DFT results

## Sn3Se4Te2 (space group P-3m1, No. 164), under biaxial strain of +2% in the (0001) plane
PBE+D3(BJ) results
(0001) out-of-plane strain: -3.557 %

## CoZnO2 (space group P3m1, No. 156), under biaxial strain of +1.5% in the (0001) plane
PBE results
remark: not the ground state
(0001) out-of-plane strain: -1.347 %